DFT results

Task: estimate the r2SCAN meta-GGA result for O-site C complexed with Hf-site Y (C_O–Y_Hf) in baddeleyite-type HfO2.
Answer: lowest energy found relative to the nearest-neighbour configuration for defects 3.84 Å apart in charge state -3 -0.57 eV, lowest energy found relative to the nearest-neighbour configuration for defects 4.02 Å apart in charge state -3 -0.51 eV, lowest energy found relative to the nearest-neighbour configuration for defects 4.24 Å apart in charge state -3 -0.50 eV, lowest energy found relative to the nearest-neighbour configuration for defects 4.36 Å apart in charge state -3 -0.54 eV, lowest energy found relative to the nearest-neighbour configuration for defects 4.45 Å apart in charge state -3 -0.49 eV and lowest energy found relative to the nearest-neighbour configuration for defects 4.49 Å apart in charge state -3 -0.35 eV

Q: What does r2SCAN meta-GGA give for Si-site B complexed with Si-site Hf (B_Si–Hf_Si) in low quartz (SiO2)?
A: The (−/0) charge transition level above the VBM is 1.32 eV.